Simulation summary

## cubic VWCr2 (Fm-3m), neutral vanadium vacancy defect, 32-atom cell, from the pure elements
revTPSS results
remark: doubtful: it includes the strain energy of another functional's geometry
energy of formation: 5.1 eV

## tetragonal Pd12Au3Sb (P4/mmm), neutral Sb-on-Pd antisite defect (site 1 of 5), 32-atom cell, from the pure elements
PET-OMat-S (machine-learned potential) results
energy of formation: -1.3 eV

## ScZrTe (P4/nmm)
mBEEF results
theoretical VBM–CBM gap: 0.0 eV

## tetragonal YAuBi2 (P4/mmm), neutral Au-on-Bi antisite defect, 32-atom cell
vdW-DF2 results
density of states N(E) averaged over approximately EF ± 0.4 eV: 0.468 states/eV per atom

## orthorhombic ZrP2O7 (001) surface (Pnnm), 10.9 Å film
LDA results
electron affinity (EA): 5.6 eV

## Ta5Ru6Pt (Immm), (010) surface, 10.2 Å film
optB88-vdW results
density of states N(E) averaged over approximately EF ± 0.2 eV: 0.597 states/eV per atom

## hexagonal EuCdSn (10-10) surface (P63mc), 4.2 Å film
LDA+U+SOC results
maximum spin magnetic moment on a single atom: 6.740 Bohr magnetons
maximum absolute m_orb over all atomic sites: 0.019 Bohr magnetons

## La2PbI2 (P-3m1), neutral Pb-on-La antisite, 35-atom cell
PBEsol+D3(BJ) results
theoretical widest DOS gap near the Fermi level EF: 0.278 eV
theoretical E_LUMO − E_HOMO: 0.000 eV

## monoclinic In2Al3As5 (010) surface (Cm), 8.3 Å film
HISS results
theoretical VBM–CBM gap: 2.1 eV

## tetragonal MgGa2GeN4 (I-42m)
HSE06 results
theoretical VBM–CBM gap: 3.4 eV

## Ti4NbCN4 (R-3m), neutral Ti vacancy (next to 6 N), 40-atom cell
r2SCAN results
density of states N(E) averaged over approximately EF ± 0.4 eV: 0.326 states/eV per atom

## triclinic ZnPS3 (P-1), freestanding sheet, 2 layers
LDA results
ionisation energy: 6.5 eV

## SrMg5Se6 (C2/m)
PET-OMAD-S (machine-learned potential) results
ΔEf: -1.4 eV atom⁻¹

## TiNb2Pt (P42/mmc)
r2SCAN results
density of states N(E) averaged over approximately EF ± 0.4 eV: 0.807 states/eV per atom

## monoclinic Sr3RuC4 (010) surface (C2/m), 9.4 Å film
HSE06 results
theoretical VBM–CBM gap: 0.0 eV

## orthorhombic Th4N2Bi2SO (C222)
OFR2 results
ΔEf: -1.8 eV atom⁻¹